{"formula": "Al-terminated NiAl(100) slab with Cu substituted at one Al site 5.7 Å below the surface", "xc": "r2SCAN+rVV10 on rescaled rev-vdW-DF2 geometries", "remark": "the same calculation in rev-vdW-DF2 missed its lab check on pure metals; the clean slab may be magnetic", "formation energy of substitutional Cu on the Al site (referenced to the elemental solids) [eV]": 1.20}
{"formula": "ferroelectric orthorhombic HfO2", "case": "lutetium replacing hafnium (Lu_Hf), charge +1, spin 1, about C1 symmetry, nucleus: O with 2 Hf at 2.12 to 2.16 Å, 1 Lu at 2.35 Å and 1 O at 2.36 Å, with the most spin", "xc": "DD-PBE0 on HSE06 geometries", "remark": "a lower, rearranged state exists; the electron may be partly the host's own", "¹⁷O Fermi contact term [MHz]": -23.1, "¹⁷O anisotropic hfi parameter (A∥ − a)/2 [MHz]": -48.2, "e²qQ/h for ¹⁷O [MHz]": -10.4, "local spin population from Voronoi analysis [electrons]": 0.618}
{"formula": "ZnF2(110) with one added ZnF2 unit", "case": "ligand transfer F* + SiCl2(CH3)2 → Cl* + SiFCl(CH3)2, which hands Cl to the added Zn atom (originally bonded to 5 F), 1.65 nm² cell", "xc": "transition-state theory on HSE06-D3(BJ)//r2SCAN+rVV10", "remark": "r2SCAN+rVV10 missed its lab check on barriers; the products lie above the transition state", "lg(k/s⁻¹) at 150 °C, reactant already adsorbed": 8.7, "lg(k/s⁻¹) at 250 °C, reactant already adsorbed": 9.3, "lg(k/s⁻¹) at 350 °C, reactant already adsorbed": 9.6}
{"formula": "tetragonal ZnMgSe2", "sg": "P-4m2", "case": "interstitial fluorine (F_i), ordered structure, atoms exchanged with the bulk elements", "xc": "HSE06", "remark": "a lower state may be missing; not checked against measurements", "formation energy for EF in the middle of the band gap [eV]": -2.79, "stable charge state q at midgap EF [e]": -1, "defect formation energy ΔHD,q (q = +1, EF = EV) [eV]": -2.93, "defect formation energy ΔHD,q (q = -1, EF = EV) [eV]": -1.32}
{"formula": "amorphous InGaZnO4 with 6.9 OH per nm²", "case": "Cl atom (in Cl2HOTi; bonded to Ti; one of 2 alike) of the adsorbed product of the step O-TiCl3* + H2O → O-TiCl2(OH)* + HCl (earlier: TiCl4 binds at O-H and loses Cl as HCl), coverage 0.86 per nm²", "xc": "HSE06 ΔSCF on r2SCAN+rVV10 geometries", "remark": "not checked against measurements; one small patch, and a learned potential made the glass; the surface is metastable, as it has a lower form; the product may have lower forms", "Cl 2p3/2 binding energy shift relative to Cl bonded to Ti in gas-phase TiCl4 [eV]": -2.52}
{"formula": "GaN(0001) with three NH2 and one NH3 per four outermost Ga atoms, one on each", "case": "C atom (in CHO2, which has no bond to the surface; bonded to H and 2 O) of reacted HCOOH (split into CHO2 (with no bond to the surface) and H (on N)), surface coverage 0.95 nm⁻²", "xc": "HSE06 ΔSCF on r2SCAN+rVV10 geometries", "remark": "its lab check passed, but had no case like this; the slab has an unscreened polarization field; the slab's own field lowers the top's lines by roughly 0.2 eV against the substrate's; other products may be lower; less sure, as electrons probably drifted into a level that the hole pulls down", "BE(C 1s) relative to E_vac of the surface prior to adsorption (single-line experimental calibration) [eV]": 291.85}
{"formula": "gaseous SiH(NiPr2)", "case": "name: (diisopropylamido)hydridosilicon", "xc": "binary-encounter-Bethe (BEB) theory on G0W0 levels//ωB97X-D3(BJ)", "remark": "not checked against measurements", "⟨σ_ion v⟩ for Maxwellian electrons at kT_e = 2 eV [m³/s]": 8.6e-16, "⟨σ_ion v⟩ for Maxwellian electrons at kT_e = 3 eV [m³/s]": 6e-15, "⟨σ_ion v⟩ for Maxwellian electrons at kT_e = 5 eV [m³/s]": 3.6e-14, "⟨σ_ion v⟩ for Maxwellian electrons at kT_e = 10 eV [m³/s]": 1.8e-13}
{"formula": "the reaction Ni(CH2CHCH2)(Cp)* → Ni(CH2CHCH2)* + (Cp)* on Ni-terminated δ-Ni2Si(100) (axes b < a < c) precovered with 2.9 N(CH3)2 per nm²", "case": "1.05 nm² cell", "xc": "harmonic transition-state theory on rev-vdW-DF2", "remark": "this method missed its lab check on clean surfaces' barriers; the barrier may be too high, as the path starts above the reactants' lowest state; the layer rearranges into a higher form than its reference, and a lower one may exist; may be too fast, as any rise to the separated fragments isn't counted", "log10(sr) at 300 °C, with sr the reactive sticking coefficient without blocking by the layer": -4.2}